1. L12-ordered CuAu₃, Ge at the Cu position, 1 in every 8 substituted: r2SCAN+SOC (remark: doubtful: it includes the strain energy of another functional's geometry) substitution energy 0.9 eV